First-principles data

r2SCAN meta-GGA predicts that Ag<sub>2</sub>Pd<sub>8</sub>Y (C2/m) has a plasma energy ħω_p of 3.71 eV, a v<sub>F</sub>,rms of 3.73 ×10⁵ m/s, a bulk resistivity × electron mean free path of 16.3 ×10⁻¹⁶ Ω m², a plasma frequency along the direction where it is lowest of 3.20 eV, a largest principal plasma frequency of 3.94 eV and a resistivity–mean free path product along the best axis of 13.8 ×10⁻¹⁶ Ω m². r2SCAN meta-GGA gives Lu3Ru2Pd (P4/mmm) a worst-axis ρ<sub>0λ</sub> of 16.3 ×10⁻¹⁶ Ω m². r2SCAN meta-GGA gives Mn2FeSn (Imm2) a worst-axis ρ<sub>0λ</sub> of 58.9 ×10⁻¹⁶ Ω m². r2SCAN+rVV10 gives InLaCa<sub>2</sub>Te<sub>4</sub> (P2/m) a C46 of 13.8 GPa. r2SCAN meta-GGA gives Ca5Rh19P12 (P-62m) a bare conduction-electron plasma energy E<sub>p</sub> of 1.40 eV, an unscreened plasma energy (minimum over polarisation directions) of 0.94 eV, a solar absorptance α<sub>s</sub> (opaque) of 47 %, a luminous transmittance of a 10 nm thick film of 22 % and a mean imaginary part of the interband dielectric function from 800 to 2500 nm of 33. r2SCAN meta-GGA predicts that TiHf<sub>4</sub>Sc<sub>3</sub>N<sub>8</sub> (R-3m) has a 3d orbital population per Sc atom (occupied states) of 1.6, an occupied Sc 3d band centre relative to E<sub>F</sub> of -4.22 eV, a 5d orbital population per Hf atom (occupied states) of 2.3, an occupied Hf 5d band centre relative to E<sub>F</sub> of -4.89 eV, a 3d orbital population per Ti atom (occupied states) of 2.5 and an occupied Ti 3d band centre relative to E<sub>F</sub> of -3.22 eV. r2SCAN meta-GGA predicts that Ru<sub>2</sub>CaSr<sub>3</sub>O<sub>9</sub> (P2<sub>1</sub>/c) has a formation energy from the elements of -2.36 eV atom⁻¹. r2SCAN+U shifted to the HSE06 gap predicts that MoScMg<sub>2</sub>O<sub>6</sub> (P1) has a long-wavelength index of refraction of 2.14, an ion-clamped dielectric constant of 4.60, a n(589 nm) of 2.28, a Δn (long-wavelength limit) of 0.064, a Δn(589 nm) of 0.219 and a photon energy hν at the 1 per micron onset of direct absorption of 2.02 eV. r2SCAN+rVV10 gives C<sub>12</sub>H<sub>30</sub>IN<sub>6</sub>NaO<sub>6</sub> (R-3) a ∂E<sub>g</sub>/∂p of 115 meV/GPa, a calculated dE_g/d ln V of -1.86 eV, a calculated V(∂E<sub>g</sub>^dir/∂V) of -1.86 eV and a bulk modulus of elasticity of 16.1 GPa. r2SCAN meta-GGA gives Ta<sub>3</sub>Sb<sub>2</sub>S<sub>6</sub> (P6<sub>3</sub>/mcm) an interband contribution to ε<sub>2</sub> at 3 eV of 9.2 and an interband contribution to ε<sub>2</sub> at 5 eV of 7.9. r2SCAN meta-GGA predicts that Ca4PdAg (C2/c) has an interband contribution to ε<sub>2</sub> at 3 eV of 2.9 and an interband contribution to ε<sub>2</sub> at 5 eV of 2.8. r2SCAN+U gives VZrO<sub>4</sub> (Cmmm) an electric field gradient V<sub>zz</sub> at Zr of 5.03 ×10²¹ V/m², a Zr quadrupolar asymmetry parameter η<sub>Q</sub> of 0.35, a magnitude of C<sub>Q</sub>(Zr) of 21.4 MHz, a highest Zr NQR frequency of 6.27 MHz, an electric field gradient V<sub>zz</sub> at V of 5.75 ×10²¹ V/m² and a V quadrupolar asymmetry parameter η<sub>Q</sub> of 0.46.